VRuFePt (space group Pmmm); DFT-PBEsol (remark: doubtful); energy of formation -0.3 eV per atom
In3Sb2As (space group I4/mmm); PET-OMat-S (machine-learned potential); energy of formation 0.0 eV per atom
Ba$_{4}$Rh$_{2}$AuZn (space group P-6m2); TM (remark: doubtful: it includes the strain energy of another functional's geometry); energy of formation -0.2 eV per atom
WHf$_{2}$S$_{4}$Se$_{2}$ (space group P3m1); MACE-MPA-0 (machine-learned potential) (remark: doubtful: it includes the strain energy of another functional's geometry); energy of formation -1.1 eV per atom
Al$_{2}$GaS$_{3}$ (space group C2/m); rev-vdW-DF2; energy of formation -0.9 eV per atom
C$_{12}$H$_{10}$Se$_{2}$ (space group P2$_{1}$/c); BEEF-vdW (remark: doubtful: it includes the strain energy of another functional's geometry); energy of formation 0.1 eV per atom
Ru$_{2}$N (space group I4$_{1}$/amd); rMS-RPBEl (remark: doubtful: it includes the strain energy of another functional's geometry); energy of formation 0.7 eV per atom
Au$_{8}$In$_{2}$Bi (space group P-1); OFR2 (remark: doubtful: it includes the strain energy of another functional's geometry); energy of formation -0.1 eV per atom
Cu$_{2}$MnGeS$_{2}$Te$_{2}$ (space group C2); SevenNet-l3i5 (machine-learned potential); energy of formation -0.3 eV per atom
Ga$_{4}$BP$_{5}$ (space group I-4m2); DFT-PBEsol; energy of formation -0.3 eV per atom
ZnAl$_{4}$As$_{4}$S (space group R3m); DFT-HSE06; energy of formation -0.7 eV per atom
Nb$_{2}$Fe$_{3}$ (space group I4/mmm); PET-OMat-S (machine-learned potential); energy of formation 0.0 eV per atom
SrIr3Ga2 (space group P6/mmm); SCAN+rVV10 (remark: doubtful: it includes the strain energy of another functional's geometry); energy of formation -0.5 eV per atom
Mg4MnSe4Te (space group I-4); r2SCAN+rVV10; energy of formation -1.2 eV per atom
CdGeO$_{3}$ (space group R-3c); r2SCAN+D3(BJ) (remark: doubtful: it includes the strain energy of another functional's geometry); energy of formation -1.6 eV per atom
BaSrAu$_{2}$Si$_{2}$ (space group P-6m2); OFR2 (remark: doubtful: it includes the strain energy of another functional's geometry); energy of formation -0.7 eV per atom
Na$_{2}$CdGeS$_{4}$ (space group Pmn2$_{1}$); LAK (remark: doubtful: it includes the strain energy of another functional's geometry); energy of formation -1.0 eV per atom
Ni$_{2}$AgCu$_{2}$In (space group P3m1); DFT (LDA) (remark: doubtful: it includes the strain energy of another functional's geometry); energy of formation 0.0 eV per atom
CuGaSnSe$_{4}$ (space group I-4); DFT-HSE06; energy of formation -0.5 eV per atom
Ni$_{4}$BiSn$_{2}$Sb (space group I4/mmm); DFT-HSE06; energy of formation 0.1 eV per atom
Cs$_{2}$CdSnTeSe$_{3}$ (space group Cmm2); SevenNet-l3i5 (machine-learned potential); energy of formation -0.8 eV per atom
ZnCdMnNbO6 (space group P1), spins ferromagnetic; DFT-r2SCAN; energy of formation -2.1 eV per atom
C$_{14}$H$_{12}$N$_{2}$S$_{4}$ (space group P-1); N12 (remark: doubtful: it includes the strain energy of another functional's geometry); energy of formation 0.0 eV per atom
OsAg$_{2}$CuO$_{4}$ (space group P2/m); DFT-r2SCAN; energy of formation -0.6 eV per atom
HfAgSi$_{2}$ (space group P4/nmm); DFT-r2SCAN; energy of formation -0.3 eV per atom
Sn$_{2}$As$_{2}$Se$_{5}$ (space group P-3m1), P-3m1 configuration, 0% heteroatomic pairs; r2SCAN+rVV10; energy of formation -0.2 eV per atom
Hf$_{2}$GeSiO$_{8}$ (space group P2/m); MS1 (remark: doubtful: it includes the strain energy of another functional's geometry); energy of formation -2.8 eV per atom
CuAu-type CuGaS$_{2}$; MS0; energy of formation -0.6 eV per atom
Ga2TeS (space group P3m1), P3m1 order with 33% unlike pairs; DFT (LDA) (remark: doubtful: it includes the strain energy of another functional's geometry); energy of formation -0.4 eV per atom
CsKH2I4 (space group I422); DFT-r2SCAN; energy of formation -1.0 eV per atom
Zr$_{4}$InBi (space group Cmmm); MACE-MPA-0 (machine-learned potential); energy of formation -0.3 eV per atom
ZrCoNiZn (space group F222); LAK (remark: doubtful: it includes the strain energy of another functional's geometry); energy of formation -0.1 eV per atom